Simulation summary

crystal & space group & case & method & remark & result & observed \\
\hline
SrZrSbAsO8 & Cm & - & WC & doubtful & m$_e$* 0.60 mₑ & - \\
Pb3Cd2S5 & I4/mmm & - & vdW-DF2 & doubtful: it includes the strain energy of another functional's geometry & formation energy per atom -0.63 eV/atom & - \\
La$_3$RhTe$_2$ & I4/mmm, No. 139 & - & GGA-PBEsol & - & elastic stiffness constant C$_{33}$ 132.6 GPa; elastic stiffness constant C$_{44}$ 20.03 GPa; Poisson's ratio from the Hill-averaged bulk and shear moduli 0.305; isotropic aggregate V$_P$ 3.644 km s⁻¹; transverse elastic wave velocity in the polycrystal 1.931 km s⁻¹; Debye temperature from elastic constants 205.3 K & - \\
Ta8Nb2Ni & C2/m & - & GGA-PBEsol & - & density of states N(E) averaged over approximately E$_F$ ± 0.4 eV 1.058 states/eV per atom & - \\
B$_5$PBi$_2$Sb$_2$ & I$\bar{4}$m2, No. 119 & - & HSE & doubtful: it includes the strain energy of another functional's geometry & formation energy per atom 0.46 eV/atom & - \\
Rb2CaCl2I2 & I4/mmm & - & GGA-PBEsol & - & average volume per atom 37.1 Å^3/atom & - \\
C$_{20}$H$_8$S$_2$ & P2$_1$/c, No. 14 & 2 GPa & SCC-DFTB+LJ (tight binding) & - & calculated E$_{gap}$ 2.10 eV & - \\
CoAg$_3$ & Pm$\bar{3}$m, No. 221 & - & HSE & - & density of states N(E) averaged over approximately E$_F$ ± 0.2 eV 0.237 states/eV per atom; largest single-site spin moment (m$_{max}$) 2.050 μB & - \\
trizinc diantimonide & C2/m, No. 12 & - & r²SCAN & - & unit-cell edge length a 16.51 Å; lattice parameter b 4.436 Å; cell length c 7.623 Å; density 5.761 g/cm³; mean NN distance 2.571 Å; angle between the a and c axes of the conventional cell 114.8 deg & Zn3Sb2 (phase not stated): density 6.327 g/cm³ \\
HgSnZnSe$_3$ & P3m1, No. 156 & - & r²SCAN & - & formation energy per atom -0.36 eV/atom & - \\
SrMnIn$_3$ & Pm$\bar{3}$m, No. 221 & -1% uniaxial deformation along [001] & DFT-LDA & - & magnetic moment per atom 0.00 Bohr magnetons per atom & - \\
niobium(IV) oxide & C2/m, No. 12 & - & revTPSS & - & calculated E$_{gap}$ 0.00 eV & NbO2 (I41/a): band gap 0.88 eV \\